ωB97M-V//r2SCAN+rVV10 gives the reaction Ru(tmm)(CO)3 → Ru(tmm)(CO)2* + CO (Ru(tmm)(CO)3 = tricarbonyl(trimethylenemethane)ruthenium) at a full inhibitor layer of 2,2,6,6-tetramethyl-3,5-heptanedione (enol) (bound by Hthd + NH2* → C11H19O2* + NH3; 1.7 per nm²) on a-Si3N4 surface bearing 4.3 NH2 groups and 4.3 NH groups per nm² (1.16 nm² surface unit cell) (remark: not checked against measurements; from a constrained structure, not a true saddle; its edge-sharing tetrahedra may be unusually reactive; one patch of a glass that a learned potential made; the slab has a lower form) an E_TS relative to the separated reactants of 4.25 eV, an activation barrier relative to the adsorbed state of 4.84 eV and a ΔE_TS, inhibited minus uninhibited surface, each at its best site of 3.40 eV. r²SCAN gives a free-standing 1.69 nm diameter [100] nanowire of Mo [Im-3m] (45 atoms per repeat, 300 K, current along the wire) (remark: not checked against measurements) a ballistic quantum conductance at ΔE_F = -0.2 eV of 27.5 G₀, a ballistic quantum conductance at ΔE_F = -0.1 eV of 30.5 G₀, a ballistic quantum conductance at ΔE_F = +0.1 eV of 30.7 G₀ and a ballistic quantum conductance at ΔE_F = +0.2 eV of 30.7 G₀. PBEsol ΔSCF on r2SCAN+rVV10 geometries predicts that an N atom (bonded to 3 F, and to Ru of the surface) of intact adsorbed NF3 on adsorbate-free Ru(0001) (surface coverage 0.99 nm⁻²) (remark: not checked against measurements; at best metastable, as a reacted form is lower) has a ΔBE(N 1s) vs. N bonded to 3 F in gas-phase NF3, after adding the work function Φ of the adsorbate-free surface of -4.57 eV. HSE06 gives substitutional Se on the O site in corundum (aluminum(III) oxide) (μ_tot(q = +2) = 0 μB, μ_tot(q = +1) = 1 μB) (remark: one charge is never the lowest (negative U); a lower electronic state was found; such values missed their lab check) an E_rel (q = +2, from the q = +1 geometry) of 2.19 eV and an E_rel (q = +1, from the q = +2 geometry) of 2.70 eV. r2SCAN ΔSCF predicts that an In atom (with a share of the trapped electrons; neighbours O at 2.13, 2.14, 2.16, 2.32 and 2.38 Å; nearest metal In at 2.95 Å; 2.51 Å from the defect) at interstitial H (charge -1; as a hydroxyl; nearest metals In at 2.5 Å, Zn at 2.6 Å, In at 2.6 Å, Ga at 2.8 Å and Zn at 2.8 Å) in a-InGaZnO4 (cooling rate 3 K/ps) (remark: not checked against measurements; a learned potential made the glass; it may ionize in a larger cell; metals trap two of the electrons, and in HSE06 such forms are almost never as stable as charge +1; without the cell's charged background, about 0.2 eV higher per unit of positive charge) has an In 3d BE shift vs. mean In BE of the defect-free film of -0.28 eV. PBEsol on HSE06 geometries predicts that substitutional N on the O site in ZnO (zinc monoxide) (charge +1, spin 1, about C1 symmetry, nucleus: Zn with 3 O at 1.92 Å and 1 N at 2.19 Å, 2.19 Å from the atom with the most spin, mean of 2 alike) (remark: this charge is never the stable one; the isotropic part lacks core polarization) has an a_iso(⁶⁷Zn) of -14.3 MHz and a ⁶⁷Zn dipolar hyperfine coupling T (A∥ = a_iso + 2T) of 3.96 MHz. ωB97M-V/SMD//B3LYP-D4 with no outer waters predicts that the SiO2(C6H5O)(OH)²⁻ ion in water solution (tetrahedral, singlet, ligand bound by 1 phenolic O; ligand, in any protonation state: phenolate) has a HOMO energy of -8.163 eV, a LUMO eigenvalue (state may have diffuse character) of 0.990 eV, a continuum solvation energy of -936.8 kJ/mol and a dipole moment in the center-of-mass frame of 20.87 D. r2SCAN+rVV10 gives the reaction MoF6 → MoF5* + F* (with one of the surface's O pulled off it and onto the Mo in the product's settled form) on a-HfO2 slab with 6.7 surface OH per nm² (1.19 nm² surface unit cell) (remark: one patch of a glass that a learned potential made; other bonds change too) a Mo–O separation at the saddle point for the bond that forms of 1.75 angstrom, a F–Hf separation at the saddle point for the bond that forms of 3.12 angstrom, a d_TS(Mo–F) of the bond cleaved in the reaction of 2.14 angstrom, a lower bound on the imaginary frequency of the transition state of 54 cm^-1 and a ΔZPE‡ relative to the separated reactants of 0.04 eV. PBE0-D3(BJ)//ωB97X-D3(BJ) predicts that the gas-phase dissociative electron attachment e⁻ + YH(vinyl)2 → Y(vinyl)2 + H⁻ (remark: not checked against measurements) has an E_th (thermochemical, 0 K) of 2.37 eV. PBEsol ΔSCF on r2SCAN+rVV10 geometries predicts that a Si atom (in a molecule with no bond to the surface; bonded to O and 3 C) of intact adsorbed SiMe3(OMe) on hydroxylated α-cristobalite SiO2(101) (single silanols, 4.9 OH/nm²) (surface coverage 0.61 nm⁻²) (remark: its lab check passed, but had no case like this) has an E_B(Si 2p3/2) (adsorbate-free surface E_vac = 0, calibrated to one experimental line) of 106.44 eV and a Si 2p3/2 CLS relative to the substrate component of -1.97 eV. RPBE + harmonic transition-state theory on rescaled r2SCAN geometries and vibrations predicts that diffusion of interstitial C in cubic Nb (columbium) [No. 229] (CH4 and H2 partial pressures of 1 bar each, dilute-solution approximation, compound formation neglected) (remark: the same calculation in r2SCAN missed its lab check on diffusivities; beyond the dilute limit, so only a formal value) has a log₁₀ of the permeability Φ (atoms m⁻¹ s⁻¹) at 100 °C of 7.8, a log₁₀ of the permeability Φ (atoms m⁻¹ s⁻¹) at 400 °C of 16.8 and a log₁₀ of the permeability Φ (atoms m⁻¹ s⁻¹) at 800 °C of 21.1. RPBE//rev-vdW-DF2 gives PF2O(ads) on Ir(111) (remark: the same calculation in rev-vdW-DF2 missed its lab check) a formation energy ΔE_f with respect to gaseous H2O, PH3, HF and H2 of -1.87 eV.